DFT results

Within r²SCAN on HSE06 geometries, the Sn–Au complex (Sn_{Si}–Au_{Si}) in diamond cubic silicon (charge 0, spin 1/2, about Cs symmetry, nucleus: Si with 4 Si at 2.32 to 2.36 Å, 4.7 Å from the atom with the most spin, mean of 2 alike) (remark: the isotropic part lacks core polarization) is found to have an isotropic ²⁹Si hyperfine coupling a of -17.1 MHz and an axial ²⁹Si hyperfine coupling b (A∥ = a + 2b) of -2.97 MHz.
A substitutional Cl impurity at the As site (Cl_{As}) in c-boron arsenide (charge +2, no free-carrier scattering, 1e20 defects/cm³) was studied in r²SCAN + T-matrix and Boltzmann transport (remark: this method missed its lab check on dopants that give free carriers; rough, as an atom is too loosely held to be harmonic), where its mean phonon-defect scattering rate from the force-constant change alone (1.5 THz) equals 27 ns⁻¹, its mean phonon-defect scattering rate from the force-constant change alone (2 THz) equals 410 ns⁻¹, its mean phonon-defect scattering rate from the force-constant change alone (3 THz) equals 21 ns⁻¹, its mean phonon-defect scattering rate from the force-constant change alone (4 THz) equals 36 ns⁻¹, its mean phonon-defect scattering rate from the force-constant change alone (6 THz) equals 59 ns⁻¹ and its mean phonon-defect scattering rate from the force-constant change alone (8 THz) equals 69 ns⁻¹.
A hydroxyl's O at interstitial H (charge -1; with two electrons trapped on metals) in amorphous gallium-zinc oxide (1:2 Ga:Zn) was studied in r²SCAN ΔSCF (remark: a learned potential made the glass; without the cell's charged background, about 0.2 eV higher per unit of positive charge; some sites may ionize in a larger cell; some sites aren't minima in HSE06; most sites include a lasting rearrangement of the glass; most sites are probably less stable than at charge +1), where its core-level O 1s binding-energy shift (relative to its element's mean in the defect-free film, mean over the 6 sites where it's bonded to 2 Zn) equals 0.46 eV and its core-level O 1s binding-energy shift (relative to its element's mean in the defect-free film, mean over the 8 sites where it's bonded to 3 Zn) equals 0.96 eV.
Within HSE06, Ga on Al's site next to a vacancy of Al in α-Al2O3 (space group R-3c) (charge -1, spin 1, about C1 symmetry, nucleus: O with 4 Al at 1.86 to 2.04 Å, 9.21 Å from the atom with the most spin) is found to have a net p spin on the atom (in its PAW sphere) of 0.099 electrons.
the reaction MoCp2Cl2* → MoCpCl2* + (Cp)* on Mo(110) precovered with 11.4 H per nm² (1.75 nm² cell) was studied in rev-vdW-DF2 (remark: DFT didn't follow the whole path), where its Mo-C distance in the transition state (breaking bond) equals 2.31 Å, its magnitude of the transition state's imaginary frequency (rigid slab) equals 132 cm-1, its net Bader charge on the adsorbate in the transition state equals -0.61 e and its zero-point correction to the forward barrier equals -0.05 eV.
Within r²SCAN on HSE06 geometries, a substitutional Cu impurity at the Hf site (Cu_{Hf}) in zircon-type hafnium orthosilicate (charge 0, spin 3/2, about Cs symmetry, nucleus: Hf with 8 O at 2.08 to 2.27 Å, 3.85 Å from the atom with the most spin) (remark: hardly checked against measurements for such a metal; a lower, rearranged state exists; the ground state is unsure; the isotropic part lacks core polarization) is found to have an isotropic ¹⁷⁷Hf hyperfine coupling a of -5.59 MHz and an axial ¹⁷⁷Hf hyperfine coupling b (A∥ = a + 2b) of -0.19 MHz.
Within harmonic transition-state theory on r²SCAN+rVV10//rev-vdW-DF2, the reaction AlH3(N(CH3)3)* → AlH2(N(CH3)3)* + H* on Rh(111) precovered with 1.3 hfac per nm² (1.57 nm² cell, hfac: hexafluoroacetylacetonate) (remark: the same calculation in rev-vdW-DF2 missed its lab check on clean surfaces' barriers; it may split as it lands; the slab's lower magnetic state isn't used; may be too fast, as any rise to the separated fragments isn't counted) is found to have a log10 of the forward rate constant in s⁻¹ (200 °C) of 12.7, a log10 of the forward rate constant in s⁻¹ (300 °C) of 12.8 and a log10 of the forward rate constant in s⁻¹ (400 °C) of 12.8.
The reaction Cu(SMe2)* + SMe2(g) → Cu(SMe2)2* at a top Cu atom (originally bonded to 4 Cl) on (001) facet of CuCl2 (1.67 nm² cell) was studied in r²SCAN+rVV10 (remark: not checked against measurements; a lower magnetic state may exist; a state may be metastable), where its reaction energy of the ligand's uptake equals -0.45 eV.
The band of the skeletal bend at N bonded to two C, Ge and Hf (mixed with the Ge-N stretch of N bonded to two C, Ge and Hf; skeletal bend at Hf bonded to two Ge and three N; one mode per cell) at the reacting site after the step Hf(NMe2)4 → Hf(NMe2)3* + NMe2* on bare Ge(100), with buckled dimers (p(2×2)) (1.3 nm² cell) was studied in PBEsol (remark: not checked against measurements; another conformer than in r2SCAN+rVV10; the product may have lower forms; rough, from few k-points), where its infrared intensity (per cell, summed over both in-plane directions) equals 30 km/mol.
Within r²SCAN+rVV10, the reaction O-SiHCl2* + H2 → O-SiH2Cl* + HCl (co-reactant's ligand exchange; following O-H* + SiHCl3 → O-SiHCl2* + HCl; the grafted Si is bonded to one O of the surface) on (101)-oriented alpha-cristobalite SiO2 with a silanol number of 4.9 OH/nm2 (all single silanols) (1.63 nm² cell) is found to have a zero-point correction to the activation barrier (from the adsorbed state) of 0.05 eV, a zero-point correction to the transition-state energy (relative to the separated reactants) of 0.12 eV, a zero-point correction to the adsorption energy before reaction of 0.06 eV and a zero-point correction to the reaction energy (from the separated reactants to the separated products) of 0.09 eV.
wurtzite CdS (P63mc) with I on 1.39% of the S sites (2.8×10²⁰ cm⁻³) (periodic array of neutral dopants, at the undoped r2SCAN+rVV10 lattice, no spin-orbit coupling) was studied in TASK on r²SCAN geometries (remark: not checked against measurements), where its shift of the valence band edge on doping (aligned at the host's cores) equals -0.010 eV, its spectral weight kept by the valence band edge equals 98 %, its share of the valence band edge on I equals 0.2 %, its shift of the conduction band edge on doping (aligned at the host's cores) equals -0.034 eV, its spectral weight kept by the conduction band edge equals 99 % and its share of the conduction band edge on I equals 0.4 %.
An ordered monolayer of the silanetriol C6H8O3Si (O-H* + R-Si(OH)3 → O-Si(OH)2R* + H2O, R = phenyl) on hydroxylated monoclinic ZrO2(-111), with 4.5 bridging OH per nm² (4.51 molecules per nm², 2 per cell) was studied in BEEF-vdW on rev-vdW-DF2 geometries (remark: not checked against measurements; the silanes aren't cross-linked; includes a rearrangement of the surface), where its reaction energy per molecule (from the uncoated surface and the gas, negative if favourable) equals -0.79 eV.
An O atom (bonded to 1 In and 3 Zn; 2.77 Å from the defect) at an O vacancy holding two H (charge +2; as one H on metal and a hydroxyl; the missing O was bonded to 4 Zn; nearest metals Zn at 1.9 Å, Zn at 1.9 Å, Zn at 2.1 Å, Zn at 3.2 Å and Zn at 3.4 Å) in amorphous In-Zn oxide (In:Zn = 1:3) was studied in r2SCAN (remark: not checked against measurements; a learned potential made the glass; without the cell's charged background, about 0.2 eV higher per unit of positive charge; with the core hole its sign may differ), where its initial-state O 1s binding-energy shift (relative to its element's mean in the defect-free film) equals 0.26 eV and its initial-state O 1s binding-energy shift (relative to the same atom without the defect) equals 0.26 eV.
Within harmonic transition-state theory on rev-vdW-DF2, the reaction NH* → H* + N* on Al/Ni-terminated NiAl(110) precovered with 7.5 Al(CH3) per nm² (0.94 nm² cell) (remark: this method missed its lab check on clean surfaces' barriers; the barrier may be too high, as the path starts above the reactants' lowest state; the surface itself rearranges; the layer rearranges into a higher form than its reference, and a lower one may exist) is found to have a log10 of the backward rate constant in s⁻¹ (300 °C, per site at unit coverages) of -4.4.
amorphous Ga2O3 (defect-free) was studied in r²SCAN with semicore states (remark: such values missed their lab check; a learned potential made the glass), where its mean size of the quadrupole coupling C_Q of ⁷¹Ga (highest of 8 quenched samples) equals 18.8 MHz and its scatter (1σ) of the mean size of the quadrupole coupling C_Q of ⁷¹Ga (over 8 quenched samples) equals 0.5 MHz.
Within rev-vdW-DF2, a vertical stack of monolayer HfSe2 (top) and polar monolayer CuInP2Se6 (bottom) (√3×√3 on 1×1 cells, rotated by 30°, the polar layer strained to fit, the polar layer's dipole away from HfSe2, which lies on its side without the Cu) (remark: not checked against measurements; sensitive to the choice of valence shells) is found to have an interlayer binding energy of 18.94 meV/Å² and an interlayer spacing between the facing atomic planes of 3.090 Å.